DFT results

## cubic double perovskite NbAlSr$_{2}$O$_{6}$
the RPA on formation and cohesion (on PBEsol's orbitals) results
compound formation energy from RPA total energies: -3.24 eV atom⁻¹

## OsCr$_{2}$O$_{6}$ (P4$_{2}$/mnm)
r2SCAN+U results
average volume per atom: 10.2 Å³/atom

## AlGaCu$_{2}$Te$_{4}$ (I-4)
r2SCAN results
average volume per atom: 27.4 Å³/atom

## Ir$_{3}$RhGe$_{2}$Si$_{2}$ (Pm)
r2SCAN results
formation energy from the elements: -0.58 eV atom⁻¹

## Cs8WMo3O16 (Pm)
HSE06 results
net magnetic moment μ: 0.00 Bohr magnetons per atom

## Yb$_{4}$BaO$_{5}$ (R-3m)
r2SCAN results
ρ$_{calc}$: 10.16 g cm⁻³
E$_{compound}$ − E$_{competing}$ phases: 0 meV/atom
cohesive energy E$_{c}$: 5.53 eV atom⁻¹
electronic DOS g(E$_{F}$): 0.92 per eV per atom

## TbMgIn (P-62m)
PBE results
formation energy from the elements: -0.41 eV atom⁻¹

## PdFe$_{2}$K$_{2}$O$_{5}$ (Imma)
r2SCAN results
maximum on-site magnetic moment: 3.46 μB
volume magnetization μ$_{0M}$: 0.00 T
energy gain of the FM state over the most stable alternative spin configuration: -361 meV per magnetic atom

## LiYPdGe2 (I-4m2)
r2SCAN results
theoretical electronic band gap: 0.00 eV

## FeBa$_{2}$SiO$_{6}$ (P2$_{1}$)
r2SCAN results
maximum on-site magnetic moment: 2.81 μB
volume magnetization μ$_{0M}$: 0.00 T
energy gain of the FM state over the most stable alternative spin configuration: -1 meV per magnetic atom

## HgTl$_{2}$Se$_{4}$ (Cmc2$_{1}$)
r2SCAN+rVV10 results
formation energy from the elements: -0.24 eV atom⁻¹

## Na$_{2}$Si$_{2}$O$_{5}$ (Ccc2)
r2SCAN results
ρ$_{calc}$: 2.46 g cm⁻³
E$_{compound}$ − E$_{competing}$ phases: 17 meV/atom
cohesive energy E$_{c}$: 5.57 eV atom⁻¹
measured: Na2Si2O5 (β, P21/c): density = 2.567 g/cm³ (X-ray density, X-ray diffraction)

## TlCsCl$_{3}$ (Fm-3m)
r2SCAN+rVV10 results
Tl-s weight at the VB edge: 38 %

## ZnNb (R-3m)
r2SCAN+rVV10 results
net magnetic moment μ: 0.00 Bohr magnetons per atom

## NiTlCl$_{3}$ (Pm-3m)
HSE06+D3 results
net magnetic moment μ: 0.00 Bohr magnetons per atom

## NiNaH$_{3}$ (Pm-3m)
r2SCAN linear response, Monte Carlo results
linear-response Néel temperature T$_{N}$: 791 K

## Mo$_{5}$Si$_{3}$C (P6$_{3}$/mcm)
PBE results
formation energy from the elements: -0.32 eV atom⁻¹

## ZrCCl8 (P-1)
r2SCAN results
ρ$_{calc}$: 2.13 g cm⁻³
E$_{compound}$ − E$_{competing}$ phases: 32 meV/atom
cohesive energy E$_{c}$: 3.51 eV atom⁻¹

## VBaF$_{7}$ (P312)
r2SCAN+U results
average volume per atom: 14.3 Å³/atom

## Cu3AsS4 (Pmn21)
r2SCAN results
ρ$_{calc}$: 4.52 g cm⁻³
E$_{compound}$ − E$_{competing}$ phases: 24 meV/atom
cohesive energy E$_{c}$: 3.58 eV atom⁻¹
measured: density = 4.45 g/cm³ (enargite, specific gravity)

## LiC$_{3}$I (P3)
HSE06 results
theoretical minimum direct band gap: 0.06 eV

## Cu1 Ga3 Nd1 (I4mm)
r2SCAN results
ρ$_{calc}$: 7.54 g cm⁻³
E$_{compound}$ − E$_{competing}$ phases: -38 meV/atom
electronic DOS g(E$_{F}$): 0.28 per eV per atom

## PaCrF$_{7}$ (Imma)
r2SCAN+U results
formation energy from the elements: -3.56 eV atom⁻¹

## Mn$_{2}$CuTlTe$_{3}$ (Cmme)
a test of r2SCAN+rVV10's magnetic order (no splitting calculated) results
average altermagnetic splitting ⟨ΔE⟩ from HSE06: 0.000 eV